Computed values

hexagonal ordered Mg$_{0.75}$Zn$_{0.25}$ in P6$_{3}$/mmc | DFT-r2SCAN | mass per unit volume 2.94 g/cm3 | E$_{compound}$ − E$_{competing}$ phases 24 meV per atom | energy of cohesion 1.69 eV/atom | N(E$_{F}$) 0.29 per eV per atom [observed: Mg0.75Zn0.25 (amorphous): density 2.65 g/cm³ (metallic glass)]